Simulation summary

| Crystal | Space group | Theory | Result |
|---|---|---|---|
| Cs₂SrSn₂S₄ | C2/m | HSE06 hybrid DFT | volume 32.9 Å³/atom |
| Tl₂SeI₄ | I4/mmm | optB88-vdW | lowest optical phonon at the zone centre (negative if imaginary) 19.60 cm⁻¹ |